First-principles data

At the DFT-HSE06 level, the (Zr_Al + S_N) complex in AlN (lowest formation energy configuration for each q) (remark: not checked against measurements) shows a Fermi level above EV at which the stable charge state changes between +1 and 0, for a hydrostatic volume change of -1.5% of 4.368 eV, a Fermi level above EV at which the stable charge state changes between +1 and 0, for a hydrostatic volume change of +1.5% of 4.339 eV, an ε(+1/0) − E_VBM at -2% biaxial (001) strain of 4.451 eV, an ε(+1/0) − E_VBM at +2% biaxial (001) strain of 4.228 eV, a Fermi level above EV at which the stable charge state changes between +1 and 0, for the lowest-energy defect orientation at -1% strain under uniaxial stress along [100] of 4.396 eV and a Fermi level above EV at which the stable charge state changes between +1 and 0, for the lowest-energy defect orientation at +1% strain under uniaxial stress along [100] of 4.350 eV.